DFT results

compound	space group	system	functional	substitution energy [eV]
Cu$_{2}$LaMg$_{6}$	P4/mmm, tetragonal	calcium-on-magnesium substitution (site 2 of 3), 1/24 substitution	PET-OMat-S (machine-learned potential)	0.19